DFT results

crystal, system, functional, remark, result
nitrogen-doped 2H-MoTe2 (P63/mmc) at a doping concentration of 1.6×10²¹ cm⁻³ (6.25% of Te sites), "neutral dopants periodically arranged in the layered bulk, cell fixed to the undoped r2SCAN+rVV10 one, spin-orbit interaction omitted", HSE06 on r2SCAN+rVV10 geometries, not checked against measurements, calculated band gap of the undoped host 1.180 eV; calculated change in the band gap on doping (between the host-like band edges) 0.529 eV
elementary step ZrBr2* → ZrBr* + Br* on D0₂₃-type ZrAl3(110) with Al termination, -, r2SCAN+rVV10//rev-vdW-DF2, this method puts whole depositions too far uphill, reaction energy (each species adsorbed separately) 0.10 eV